First-principles data

| formula | space group | method | result |
|---|---|---|---|
| CaHgZn2S4 | I-42m | r²SCAN | largest principal value of the r2SCAN BTE lattice thermal conductivity tensor at room temperature 1.88 W/m·K |
| orthorhombic In2TiO5 | Pnma, no. 62 | r²SCAN | largest principal value of the r2SCAN BTE lattice thermal conductivity tensor at room temperature 5.90 W/m·K |
| tetragonal NaCuO | I4/mmm, no. 139 | r²SCAN | largest principal value of the r2SCAN BTE lattice thermal conductivity tensor at room temperature 5.21 W/m·K |
| rhombohedral Sr14Sn3As12 | R3, no. 146 | r2SCAN+rVV10 | largest principal value of the r2SCAN BTE lattice thermal conductivity tensor at room temperature 1.02 W/m·K; Δκ_L/κ_L from natural to isotopically pure composition (r2SCAN+vdW, 300 K) 0.1 % |